Calculated properties

According to r2SCAN, SnO₂ (P42/mnm) heavily doped with Ce to 1.1×10²¹ cm⁻³ (4.17% substitution of Sn) (non-SOC calculation, ordered array of neutral impurities, host at its undoped r2SCAN lattice constants) (remark: not checked against measurements) has a mean energy of the Ce f level in the conduction band (above the valence band edge) of 2.78 eV, a bottom of the Ce f level in the conduction band (above the valence band edge) of 2.37 eV, a top of the Ce f level in the conduction band (above the valence band edge) of 3.4 eV, a filling of the Ce f level in the conduction band of 0.0 % and a share on Ce of the Ce f level in the conduction band of 92 %.